Simulation summary

In_2 on Mo(110)-(2×1)-O (0.5 ML, threefold hollow sites), lowest total energy among the structures sampled, no cluster-surface reaction by PBEsol (remark: the same calculation in r2SCAN+rVV10 missed its lab check) → binding energy per atom relative to isolated adatoms (positive = bound) 0.09 eV, E<sub>detach</sub> (one atom to an isolated adatom) 0.17 eV, E<sub>bind</sub> per atom, free-atom reference (positive = stable) 2.81 eV
adsorbed iron cluster of 4 atoms on clean GaAs(110), lowest total energy among the structures sampled, no cluster-surface reaction by rev-vdW-DF2 (remark: the same calculation in r2SCAN+rVV10 missed its lab check; an atom lies within the surface; rests on an intact structure that is metastable against reacting with the surface; a cluster reacted with the surface in this method; its magnetic state differs between methods; the flat form isn't level) → binding energy per atom relative to isolated adatoms (positive = bound) 0.66 eV, E<sub>detach</sub> (one atom to an isolated adatom) 1.25 eV, E<sub>form</sub> per atom (vs. bulk metal) 1.47 eV, E<sub>bind</sub> per atom, free-atom reference (positive = stable) 3.56 eV, dissociation energy into adsorbed 2-atom and 2-atom clusters 1.12 eV
a 4-atom Ta cluster on monolayer WS2, lowest form found, unreacted with the surface by r2SCAN+rVV10 (remark: this method missed its lab check; the intact adatom is only metastable; rests on an intact structure that is metastable against reacting with the surface; the program warned about an electronic state) → binding energy per atom relative to isolated adatoms (positive = bound) 2.75 eV, E<sub>detach</sub> (one atom to an isolated adatom) 3.91 eV
Pd_5 on α-cristobalite SiO<sub>2</sub>(101) with 4.9 F/nm², lowest total energy among the structures sampled, no cluster-surface reaction by rev-vdW-DF2 (remark: the same calculation in r2SCAN+rVV10 missed its lab check; an atom lies within the surface) → binding energy per atom relative to isolated adatoms (positive = bound) 1.35 eV, E<sub>detach</sub> (one atom to an isolated adatom) 1.80 eV
Pd_2 on clean β-Si<sub>3</sub>N<sub>4</sub>(0001), lowest total energy among the structures sampled, no cluster-surface reaction by PBEsol (remark: the same calculation in r2SCAN+rVV10 missed its lab check; the surface is metastable, as it has a lower form) → binding energy per atom relative to isolated adatoms (positive = bound) -0.05 eV, E<sub>detach</sub> (one atom to an isolated adatom) -0.11 eV, E<sub>form</sub> per atom (vs. bulk metal) -0.02 eV, E<sub>bind</sub> per atom, free-atom reference (positive = stable) 4.46 eV
Fe 4-atom cluster supported on TiN(111) with a complete F layer occupying the next layer of N sites, lowest total energy among the structures sampled, no cluster-surface reaction by RPBE (remark: the same calculation in r2SCAN+rVV10 missed its lab check; rests on an intact structure that is metastable against reacting with the surface; an idealized termination) → binding energy per atom relative to isolated adatoms (positive = bound) 1.53 eV, E<sub>detach</sub> (one atom to an isolated adatom) 2.48 eV, E<sub>form</sub> per atom (vs. bulk metal) 2.39 eV, E<sub>bind</sub> per atom, free-atom reference (positive = stable) 1.88 eV, dissociation energy into adsorbed 2-atom and 2-atom clusters 2.80 eV
a 2-atom W cluster on Si(100)-(2×1), with one H on each dimer atom, lowest form found, including any reaction with the surface by r2SCAN+rVV10 (remark: this method missed its lab check; an atom lies within the surface; includes the cost of raising sunken adatoms to the surface; it reacts with the surface, and a lower structure may well be missing) → binding energy per atom relative to isolated adatoms (positive = bound) 0.37 eV
a 4-atom Zn cluster on bare MgO(100), lowest form found, unreacted with the surface by PBEsol (remark: the same calculation in r2SCAN+rVV10 missed its lab check) → binding energy per atom relative to isolated adatoms (positive = bound) 0.36 eV, E<sub>detach</sub> (one atom to an isolated adatom) 0.80 eV, E<sub>form</sub> per atom (vs. bulk metal) 1.03 eV, E<sub>bind</sub> per atom, free-atom reference (positive = stable) 0.56 eV, dissociation energy into adsorbed 2-atom and 2-atom clusters 1.17 eV